Calculations on a missing Cu atom in the fcc Cu(331) surface (ideal bulk-truncated surface) with r²SCAN (remark: this method missed its lab check on pure metals' adatoms) yield an Em∥, migration barrier in the [1̄10] direction of 0.62 eV, an E_f + Em for diffusion parallel to [1̄10] of 0.92 eV, a migration barrier perpendicular to [1̄10] of 1.29 eV and an activation energy Q for diffusion across the [1̄10] direction, including formation and migration of 1.59 eV.

With r2SCAN + T-matrix and Boltzmann transport, we obtain for S on N's site in β-Si3N4 (P63/m) (2c (on the threefold axis) N site, charge +1, no free-carrier scattering, 1e20 defects/cm³, averaged over directions) (remark: this method missed its lab check on dopants that give free carriers; the defect's scattering is probably a little low; this method makes the pure crystal's conductivity far too high) a lattice thermal conductivity (T = 300 K, boundary mean free path Λb = 20 nm) of 19.7 W/mK, a lattice thermal conductivity (T = 300 K, boundary mean free path Λb = 100 nm) of 41.7 W/mK and a lattice thermal conductivity (T = 300 K, boundary mean free path Λb = 1000 nm) of 80.0 W/mK.

With DD-RSH-CAM, we obtain for interstitial magnesium in Si₂CN₄ (Aea2) (remark: a lower state may be missing; the carriers may be the host's own; a further charge may be stable; this method missed its lab check) a most positive stable charge state of 2 e and a minimum stable charge state of 1 e.

Calculations on wurtzite AlN co-doped with Li (4.17% of cation sites) and Ta (4.17% of cation sites) (zero pressure, one Al₄₄Li₂Ta₂N₄₈ SQS, single-domain state) with GGA-PBEsol (remark: not checked against measurements) yield a piezoelectric stress coefficient e33 of 1.86 C/m², a piezoelectric stress coefficient e31 of -0.65 C/m², a piezoelectric stress coefficient e15 of -0.32 C/m² and a substrate-clamped piezoelectric coefficient (e31,f) of -1.33 C/m².

With PBEsol on r2SCAN geometries, we obtain for an extra Ir atom in organosilicate glass (SiCOH) with two methyl groups to three Si (charge +2, Fermi level at mid-gap, mean over cells' lowest sites) (remark: not checked against measurements; the glass is a bond-switching model) an insertion energy relative to bulk Ir of 8.03 eV and an E_sol vs. isolated Ir atom of -0.34 eV.

With CCSD(T)//ωB97X-D3(BJ), we obtain for gaseous MoOCl(NMe2) (name: chloro(dimethylamido)oxomolybdenum) (remark: not checked against measurements; a ground state's spin is unsure; spin-contaminated) a vertical IE of 7.72 eV.

With HISS, we obtain for copper replacing hafnium in ordered Hf₀.₅Zr₀.₅O₂ (Pc) (total magnetic moment 3 μB for q = +2 and 4 μB for q = +1, metastable configuration at q = +2) (remark: the same atoms are lower as another defect; may be a broken-symmetry spin state; one charge is never the lowest (negative U); the spin is unsure; such values missed their lab check) a Franck–Condon shift dFC in charge state +2, from the geometry of charge state +1 of 1.30 eV, an electron–phonon coupling strength (Huang–Rhys factor) in charge state +2, from the geometry of charge state +1 of 40, an effective phonon energy ħΩ in charge state +2, along the +2/+1 configuration coordinate of 27 meV, a Franck–Condon shift dFC in charge state +1, from the geometry of charge state +2 of 1.43 eV, an electron–phonon coupling strength (Huang–Rhys factor) in charge state +1, from the geometry of charge state +2 of 42 and an effective phonon energy ħΩ in charge state +1, along the +2/+1 configuration coordinate of 29 meV.

With harmonic transition-state theory on rev-vdW-DF2, we obtain for the elementary step *Al(CH₃CH(CH₂)CH₃)I2 → *Al(CH₃CH(CH₂)CH₃)I + *I on Al₃Sc(111) (Al/Sc-terminated) (remark: this method missed its lab check on barriers) a log10(k1/s⁻¹), forward step, T = 200 °C of 11.2, a log10(k1/s⁻¹), forward step, T = 300 °C of 11.4, a log10(k1/s⁻¹), forward step, T = 400 °C of 11.5, a log10 of the reverse rate coefficient in s⁻¹ per surface site at 300 °C, for unit coverages of the reacting species of 10.2 and a log₁₀ of the surface reaction probability per collision from the gas phase at 300 °C of 0.0.

Calculations on the gas-phase dissociation Rh(CO)(NH3) → Rh(NH3) + CO with B2GP-PLYP-D3(BJ)//ωB97X-D3(BJ) (remark: not checked against measurements) yield a bond dissociation energy D_0 of 2.90 eV.

Calculations on silicon atoms randomly occupying nickel lattice sites in Ni₂Si (Pnma) (5% of Ni sites, equivalent to 3.1 per 100 total lattice sites) with GGA-PBEsol yield an rms displacement u_rms of atoms from their lattice sites of 0.12 Å and a largest principal strain against the perfect crystal at equal volume (in any cell, uncertain by up to 2 points) of 1.2 %.

With r2SCAN+rVV10, we obtain for H₂O₂ adsorbed on α-cristobalite SiO₂(101) with 2.4 –OSi(CH3)3 and 2.4 –OH per nm² (intact molecule, surface coverage 0.61 nm^-2) (remark: one of several forms of this termination; at best metastable, as a reacted form is lower in r2SCAN+rVV10) a length of the shortest O-H···O H-bond, measured from the surface H atom to the acceptor of 1.73 Å, a largest change in O-H bond length on adsorption of 0.013 Å and a largest Δd(O-O) on adsorption of -0.007 Å.

Calculations on the reaction MoCp2Cl* + Al(CH3)3Cl* → Mo(CH3)Cp2Cl* + Al(CH3)2Cl* on Mo(110) with harmonic transition-state theory on r2SCAN+rVV10//rev-vdW-DF2 (remark: the same calculation in rev-vdW-DF2 missed its lab check on barriers; a pose with a barely broken bond is lower; close to its periodic image, so may depend on the cell's size; the barrier may be far too high, as the path may not begin at the reactant's lowest pose; only an estimate, as no saddle converged) yield a log₁₀(k1/s⁻¹), forward step, per site with θ = 1 for each adsorbed reactant, T = 200 °C of -11.7, a log₁₀(k1/s⁻¹), forward step, per site with θ = 1 for each adsorbed reactant, T = 300 °C of -7.7 and a log₁₀(k1/s⁻¹), forward step, per site with θ = 1 for each adsorbed reactant, T = 400 °C of -4.9.

With PBE0-D3(BJ), we obtain for the gas-phase reaction Cu(hfac)2 → Cu(hfac)(CF3) + CF3C(O)CHCO (hfac: hexafluoroacetylacetonate) (remark: a bond opens before this saddle, over an unknown barrier) a magnitude of the imaginary frequency at the transition state of 194 cm⁻¹, a C···C distance in the TS, breaking bond of 2.154 Å, a breaking Cu-O bond distance at the TS of 1.907 Å and a length of the forming Cu-C bond in the transition state of 2.251 Å.

Calculations on a shorted capacitor of wurtzite Al0.75Sc0.25N (0001) between Zr-ended ZrB2(0001) electrodes (8 cation planes thick, ordered alloy with zigzag chains of the rarer cation, AlB2-type ZrB2 strained to fit the film, abrupt single-domain model, planes counted from the interface that the polarization points away from) with r2SCAN+rVV10 (remark: not checked against measurements) yield a cation ⟨q_Bader⟩ in cation layer 1 of 2.21 e, a cation ⟨q_Bader⟩ in cation layer 2 of 2.26 e, a cation ⟨q_Bader⟩ in cation layer 3 of 2.26 e, a cation ⟨q_Bader⟩ in cation layer 4 of 2.26 e, a cation ⟨q_Bader⟩ in cation layer 5 of 2.26 e and a cation ⟨q_Bader⟩ in cation layer 6 of 2.27 e.

Calculations on a freestanding 0.95-nm-diameter nanowire oriented along the [001] direction of TiAl (P4/mmm) (indices of the four-atom cell, 18 atoms per repeat, as Al9Ti9) with PBEsol on rescaled r2SCAN geometries yield a maximum atomic magnetic moment of 0.92 μ_B, an algebraically smallest magnetic moment on any atom (largest moment defined as positive) of -0.12 μ_B and a Σμ_i over all atoms in the 18-atom cell of 3.17 μ_B.

With r2SCAN+rVV10, we obtain for orthorhombic Pca2₁ ZrO₂ with Ge on 6.25% of cation sites, the dopants ordered in consecutive neighbouring cation planes perpendicular to the polar phase's b axis (zero stress, Zr₃₀Ge₂O₆₄ supercell, homogeneous polarization switching via the tetragonal phase) (remark: not checked against measurements; the path passes a structure below both polar states) a switching barrier Eb of 2.1 meV per formula unit.

With PBEsol on r2SCAN geometries, we obtain for an extra Li atom in hydrogenated amorphous silicon carbonitride (SiCN:H) with 21% H (charge +1, Fermi level at mid-gap, mean over cells' lowest sites) (remark: not checked against measurements; the glass is a bond-switching model; the guest binds to a flaw of the glass in some cells; the glass settled further in some cells) an insertion energy relative to bulk Li of -1.18 eV and an E_sol vs. isolated Li atom of -2.86 eV.

Calculations on the reaction Al(CH3)3* → Al(CH3)2* + CH3* on Al/Ni-terminated NiAl(110) precovered with 1.2 iPr-amd per nm² (1.64 nm² cell, iPr-amd: N,N'-diisopropylacetamidinate) with RPBE//rev-vdW-DF2 (remark: the saddle has no imaginary mode on a rigid slab; the reactant is unbound in this method, so this means little) yield an activation energy from the adsorbed reactant of 0.36 eV.

With HSE, we obtain for ruthenium replacing zinc in wurtzite ZnO (P6₃mc) (charge +3, spin 1/2, about Cs symmetry, nucleus: O with 1 Ru at 2.01 Å and 3 Zn at 2.06 to 2.08 Å, 2.01 Å from the atom with the most spin) an isotropic ¹⁷O HFCC of -4.02 MHz, an anisotropic part b of the ¹⁷O hyperfine interaction (A∥ = a_iso + 2b) of -9.50 MHz, a nuclear quadrupole coupling constant of ¹⁷O of -3.98 MHz, an asymmetry parameter η of 0.52, a Voronoi spin population of the atom of 0.049 electrons and a net s-electron spin within the atom's projector augmented-wave sphere of 0.001 electrons.

With PBE0-D3(BJ), we obtain for gaseous WOF4(OH2) a dipole moment of 4.15 D, a HOMO energy, E_HOMO of -10.79 eV, a calculated HOMO/LUMO gap, ΔEH-L of 7.49 eV, a zero-point vibrational energy (ZPVE) of 99.7 kJ/mol, a S°(298 K) of 403 J/(mol K) and a harmonic wavenumber of the strongest infrared band of 683 cm⁻¹.

Calculations on ZrO₂, tetragonal, S.G. P42/nmc, cation sites 6.25% Y and 6.25% Ta (zero pressure, one Zr₂₈Y₂Ta₂O₆₄ SQS) with r2SCAN+rVV10 yield a volume per cation of 33.78 Å3.

With r²SCAN, we obtain for a hydroxyl's H at an O vacancy holding two H (charge +2) in amorphous mixed oxide of indium, gallium and zinc in the atomic proportions 1:3:2 (remark: such values missed their lab check, which had only other elements; a learned potential made the glass; some sites include a lasting rearrangement of the glass) a magnitude of the ²H NQCC C_Q, 6-site average of 0.249 MHz, a minimum magnitude of the ²H quadrupolar coupling constant C_Q over 6 sites of 0.202 MHz, a maximum magnitude of the ²H quadrupolar coupling constant C_Q over 6 sites of 0.285 MHz and a standard deviation (1σ) of the magnitude of the ²H quadrupolar coupling constant C_Q over 6 sites of 0.035 MHz.

Calculations on an O atom (bonded to 1 In, 1 Ga and 1 Zn; 3.67 Å from the defect) at interstitial H (charge +1; as a hydroxyl; nearest metals In at 2.4 Å, In at 2.6 Å, Ga at 2.6 Å, Ga at 2.6 Å and Zn at 2.7 Å) in amorphous mixed oxide of indium, gallium and zinc in the atomic proportions 3:2:1 with r²SCAN (remark: such values missed their lab check; a learned potential made the glass; the sign means little, as η is near 1) yield a ¹⁷O quadrupolar coupling constant C_Q of -5.04 MHz and an electric field gradient asymmetry parameter of 0.91.

Calculations on SiH3I adsorbed on Si-terminated C49-TiSi2(021) (axes a < c < b) with rev-vdW-DF2 (remark: some starts fell apart, so it may be short-lived) yield an adsorption-induced change in zero-point energy of 0.01 eV, a q_ads (Bader) of -0.16 e, a work function shift on adsorption at 1 adsorbate per 1.36 nm² of 0.01 eV and a highest harmonic vibrational frequency of the adsorbate of 2149 cm⁻¹.

Calculations on the Σ31 (7-32)[11-2] symmetric tilt grain boundary in bcc Nb with r2SCAN + Landauer transport (remark: this method missed its lab check) yield a RA product of 0.530 fΩ m², a mean electron reflectance of 50.2 % and a Landauer conductance per unit cross-sectional area of 0.9463 ×10¹⁵ S/m².

With r2SCAN+rVV10, we obtain for Hf(MeCp)2Me(OMe) adsorbed on hydroxylated monoclinic HfO2(-111), with 2.3 terminal OH and 2.3 bridging OH per nm² (intact molecule, surface coverage 0.76 nm^-2) a min. d(Hf–O), adsorbate Hf to surface O of 2.62 Å, a min. d(O–Hf), adsorbate O to surface Hf of 2.14 Å, a largest change in Hf-O bond length on adsorption of 0.277 Å, a largest change in Hf-C bond length on adsorption of 0.072 Å and a largest change in C-O bond length on adsorption of 0.032 Å.

With r²SCAN, we obtain for a Ga atom (bonded to 4 O; 3.24 Å from the defect) at an O vacancy (charge +2; the missing O was bonded to 2 In and 2 Zn; nearest metals Zn at 2.3 Å, In at 2.4 Å, Zn at 2.5 Å, In at 2.6 Å and Zn at 3.0 Å) in amorphous In-Ga-Zn oxide (In:Ga:Zn = 5:1:6) (remark: such values missed their lab check; a learned potential made the glass) a ⁷¹Ga quadrupolar coupling constant C_Q of 21.4 MHz and an electric field gradient asymmetry parameter of 0.65.

With r²SCAN, we obtain for a Ga atom (bonded to 5 O and 1 H; to 6 O without the defect; 2.07 Å from the defect) at an O vacancy holding one H (charge -1; as H on metal; the missing O was bonded to 2 In, 1 Ga and 1 Zn; nearest metals Zn at 1.6 Å, Ga at 2.2 Å, In at 2.4 Å, Ga at 3.1 Å and In at 3.3 Å) in InGaZnO₄ in the amorphous phase (remark: such values missed their lab check; a learned potential made the glass; metals trap two of the electrons, and in HSE06 such forms are almost never as stable as charge +1) a ⁷¹Ga quadrupolar coupling constant C_Q of 19.5 MHz and an electric field gradient asymmetry parameter of 0.17.

Calculations on In in place of one Si atom in the top plane of the Ru/Si-terminated CsCl-type RuSi(110) surface with RPBE on rescaled rev-vdW-DF2 geometries (remark: the same calculation in rev-vdW-DF2 missed its lab check on pure metals) yield a substitution energy of In for Si (In referenced to gas-phase InH₃ minus 3/2 H₂, Si to solid Si) of -1.66 eV and a segregation energy relative to the equivalent site 4.2 Å below the surface (negative if this site is favored) of -2.28 eV.

Calculations on the BN/Al₂Se₃ heterobilayer with polar α-In₂Se₃-type Al₂Se₃ (√7×√7 on √3×√3 cells, rotated by 11°, the polar layer strained to fit, as the polar layer's dipole switches from away from BN to toward it) with rev-vdW-DF2 (remark: not checked against measurements) yield a (E_final − E_initial)/A of 0.34 meV Å⁻², a Δ[φ(vacuum above) − φ(vacuum below)] of 3.358 V, a shift in VB offset, BN VB top minus polar-layer VB top of -1.672 eV and an average ESP shift at BN sites relative to polar-layer sites of 1.663 V.

With LAK on r2SCAN geometries, we obtain for a Zn atom (neighbours O at 1.92, 1.95, 2.06 and 2.07 Å; H at 1.90 Å; nearest metal Zn at 3.04 Å; 1.9 Å from the defect) at interstitial H (charge 0; as H on metal; nearest metals Zn at 1.8 Å, Zn at 1.9 Å, In at 2.0 Å, Zn at 2.4 Å and Ga at 3.2 Å) in amorphous mixed oxide of indium, gallium and zinc in the atomic proportions 2:1:1 (remark: a learned potential made the glass; the isotropic part lacks core polarization; this form is never the stable one in HSE06) an isotropic HFCC of ⁶⁷Zn of -16.2 MHz, a principal value of A(⁶⁷Zn) with the smallest magnitude of -8.6 MHz, a ⁶⁷Zn HFC tensor principal value of intermediate magnitude of -15.9 MHz and a principal value of A(⁶⁷Zn) with the largest magnitude of -24.0 MHz.

With r2SCAN on r2SCAN+rVV10 geometries, we obtain for the reaction Si-OH + HCl → Si-Cl + H2O of one molecule with one Si-OH bond in amorphous SiO₂ with one OH group per six Si atoms (Si₃₆O₇₅H₆ model) (local environment of one typical 1.62 Å bond: 4 O around the attacked Si, 1 H and 1 Si on the leaving O, whose remaining bond makes 115° with that bond) (remark: not checked against measurements; the glass is a bond-switching model) an insertion energy of the intact molecule from the gas phase to a site beside the bond in the empty glass of 0.10 eV.